{"compound": "α-Ta", "system": "Co_{Ta}–Va_{Ta}, at the lowest point of the migration energy curve", "method": "PBEsol", "local moment of the impurity atom [Bohr magnetons]": 0.0, "defect-induced change in total magnetic moment [Bohr magnetons]": 0.0}